Simulation summary

CuAu-ordered Ga2SbAs [P-4m2] by DFT-r2SCAN → incompressibility 65 GPa
ordered Sr0.25Ca0.75 [Pm-3m, no. 221] by SevenNet-l3i5 (machine-learned potential) → incompressibility 14 GPa
Pd3Pt5Se8 [P1, no. 1] by PET-OMat-S (machine-learned potential) → incompressibility 106 GPa
Cd2TeSe [P-4m2] by Stillinger-Weber (force field) → incompressibility 47 GPa
La2TaNbO8 [P2, no. 3] by MACE-MPA-0 (machine-learned potential) → incompressibility 131 GPa
Ga4Te3SSe2 [P1] by MACE-MPA-0 (machine-learned potential) → incompressibility 27 GPa
Li4AgCuSb2 [R3m, no. 160] by DFT-PBE → incompressibility 49 GPa
ordered PdSi0.5Ge0.5 [P2_1, no. 4] by PET-OMAD-S (machine-learned potential) (remark: doubtful: it relaxed to a cell whose proportions differ from the given one's by over 8%) → incompressibility 145 GPa
CsCl-type ScCu by DFT-r2SCAN → incompressibility 96 GPa
CoNiGeSi [Pmc2_1, no. 26] by SevenNet-0 (machine-learned potential) → incompressibility 161 GPa
MgSn5O6 [Pmm2, no. 25] by MACE-MPA-0+D3(BJ) (machine-learned potential) → incompressibility 51 GPa
Ba2SrNb3O9 [P-3m1, no. 164] by MACE-MPA-0 (machine-learned potential) → incompressibility 160 GPa
Na4Cl3F [Pm-3m, no. 221] by DFT-PBE → incompressibility 26 GPa
YSbO4 [P2/c, no. 13] by MACE-MPA-0+D3(BJ) (machine-learned potential) → incompressibility 120 GPa
Mg3Zn4O7 [Cm, no. 8] by SevenNet-l3i5 (machine-learned potential) → incompressibility 123 GPa
SnSiO4 [I41/amd] by SevenNet-0 (machine-learned potential) → incompressibility 194 GPa